Simulation summary

[r2SCAN+rVV10] non-crystalline SiBCN with 8 atom % H (represented by Si28B24N54C8H10), reaction B-C + HF → B-F + H-C of one molecule with one B-C bond, cleavage of one 1.55 Å bond selected for a low-lying TS, attacked B coordinated to 2 N and 1 C, departing C to 3 B and 1 Si at 93°, 99° and 105° relative to the cleaved bond (remark: the glass is a bond-switching model; this glass's gap and easiest reactions may be those of defects): zero-point shift in the energy of the molecular precursor state at the bond (free gas and empty glass as reference) = 0.06 eV, change in zero-point energy from the isolated gas molecule and empty glass to the transition state = -0.06 eV, ZPE correction to the reaction energy (from the gas-phase molecule and pristine glass) = 0.09 eV
[r2SCAN+rVV10] organosilicate glass (SiCOH) with one methyl group to each Si (modelled as Si22C22O33H66), reaction Si-O + H2 → Si-H + H-O of one molecule with one Si-O bond, at one 1.63 Å bond picked as typical, with the attacked Si bonded to 3 O and 1 C, and the leaving O to 2 Si at an angle of 148° to the bond (remark: the glass is a bond-switching model): zero-point shift in the energy of the molecular precursor state at the bond (free gas and empty glass as reference) = 0.07 eV, change in zero-point energy from the isolated gas molecule and empty glass to the transition state = 0.12 eV, ZPE correction to the reaction energy (from the gas-phase molecule and pristine glass) = 0.24 eV